Mo5Ge (Cmmm, No. 65) / PBEsol / formation energy per atom: 0.02 eV atom⁻¹
C8H10N2O6 (P1) / HSE06+D3 / calculated bandgap energy: 4.42 eV
YMn3Al3GaO12 (R-3), spins parallel / SCAN+rVV10 / average volume per atom: 9.3 Å³ per atom
GeSe (P6_3/mmc, No. 194) / SCAN / electronic DOS in a window of about ±0.2 eV centered on the Fermi energy: 0.161 states/eV per atom / mean magnitude of the group velocity on the Fermi surface: 4.251 10⁵ m/s
LiBa4Nb3O12 (Im-3m, No. 229) / PBEsol / formation energy per atom: -2.98 eV atom⁻¹
MoCu (Pmma) / SevenNet-0 (machine-learned potential) / formation energy per atom: 0.17 eV atom⁻¹
SrAg4Zn (P-6m2, No. 187), +3% (0001) biaxial strain / rMS-RPBEl / average volume per atom: 22.1 Å³ per atom
Sr6ZnAl (Cmmm, No. 65) / LDA / electronic DOS in a window of about ±0.2 eV centered on the Fermi energy: 0.732 states/eV per atom
Ta2CrFe (P4/mmm) / v2-sregTM / net magnetization: 0.05 μ_B/atom
U2W (I4/mmm, No. 139) / PBEsol+D3(BJ)-ATM+SOC / electronic DOS in a window of about ±0.2 eV centered on the Fermi energy: 2.254 states/eV per atom / mean magnitude of the group velocity on the Fermi surface: 2.083 10⁵ m/s
Co5In2Ni (R3m, No. 160), +2% (10-10) biaxial strain / PET-OMat-S (machine-learned potential) / average volume per atom: 14.0 Å³ per atom
SnSi4Ge5 (Imm2), +6.75% shear strain between [100] and [001] / PBEsol / strain energy: 19.49 meV atom⁻¹ / shear stress τ: 4.048 GPa
HfNb2Pd15Si3 (Cmmm, No. 65), +0.8% uniaxial strain parallel to [010] / HSE06 / calculated bandgap energy: 0.00 eV
Ga7As4Sb3 (R3, No. 146) / r2SCAN / transverse wave speed cT in a polycrystalline solid: 2.756 km/s / Debye characteristic temperature from elastic data: 310.0 K
GaSc3N3As (P3m1, No. 156) / r2SCAN / formation energy per atom: -1.19 eV atom⁻¹
MgCr2TaO6 (R3, No. 146) / PBEsol / average volume per atom: 10.1 Å³ per atom